{"compound": "Rh6SiB2", "space_group": "Immm", "method": "DFT (r2SCAN)", "Rh 4d partial density of states at the Fermi level per eV per Rh atom": 1.15, "Si 3p partial density of states at the Fermi level per eV per Si atom": 0.099, "B 2p partial density of states at the Fermi level per eV per B atom": 0.11}
{"compound": "Sr2GaGeAs", "space_group": "P2_1/m", "method": "r²SCAN+rVV10", "Sr 4d partial density of states at the Fermi level per eV per Sr atom": 0.014, "Ga 4s partial density of states at the Fermi level per eV per Ga atom": 0.001, "Ga 4p partial density of states at the Fermi level per eV per Ga atom": 0.023, "Ge 4s partial density of states at the Fermi level per eV per Ge atom": 0.00, "Ge 4p partial density of states at the Fermi level per eV per Ge atom": 0.006, "As 4s partial density of states at the Fermi level per eV per As atom": 0.00}
{"compound": "La3Cu4Zn4", "space_group": "Immm", "method": "DFT (r2SCAN)", "La 5d partial density of states at the Fermi level per eV per La atom": 1.07, "La 4f partial density of states at the Fermi level per eV per La atom": 0.12, "Cu 3d partial density of states at the Fermi level per eV per Cu atom": 0.069, "Zn 3d partial density of states at the Fermi level per eV per Zn atom": 0.009}
{"compound": "CaCuP2", "space_group": "Cmcm", "method": "DFT (r2SCAN)", "Ca 3d partial density of states at the Fermi level per eV per Ca atom": 0.11, "Cu 3d partial density of states at the Fermi level per eV per Cu atom": 0.13, "P 3p partial density of states at the Fermi level per eV per P atom": 0.31}
{"compound": "La2Au2Zn", "space_group": "C2/m", "method": "DFT (r2SCAN)", "La 5d partial density of states at the Fermi level per eV per La atom": 1.32, "La 4f partial density of states at the Fermi level per eV per La atom": 0.16, "Au 5d partial density of states at the Fermi level per eV per Au atom": 0.064, "Zn 3d partial density of states at the Fermi level per eV per Zn atom": 0.008}
{"compound": "BaPd6As4", "space_group": "P-6m2", "method": "DFT (r2SCAN)", "Ba 5d partial density of states at the Fermi level per eV per Ba atom": 0.43, "Pd 4d partial density of states at the Fermi level per eV per Pd atom": 0.43, "As 4s partial density of states at the Fermi level per eV per As atom": 0.072, "As 4p partial density of states at the Fermi level per eV per As atom": 0.63}
{"compound": "La2Pd4Sb3P", "space_group": "P-4m2", "method": "DFT (r2SCAN)", "La 5d partial density of states at the Fermi level per eV per La atom": 0.34, "La 4f partial density of states at the Fermi level per eV per La atom": 0.097, "Pd 4d partial density of states at the Fermi level per eV per Pd atom": 0.22, "Sb 5s partial density of states at the Fermi level per eV per Sb atom": 0.024, "Sb 5p partial density of states at the Fermi level per eV per Sb atom": 0.33, "P 3p partial density of states at the Fermi level per eV per P atom": 0.25}
{"compound": "SrLaCo2Si2", "space_group": "P4mm", "method": "DFT (r2SCAN)", "Sr 4d partial density of states at the Fermi level per eV per Sr atom": 0.71, "La 5d partial density of states at the Fermi level per eV per La atom": 1.16, "La 4f partial density of states at the Fermi level per eV per La atom": 0.067, "Co 3d partial density of states at the Fermi level per eV per Co atom": 0.53, "Si 3p partial density of states at the Fermi level per eV per Si atom": 0.23}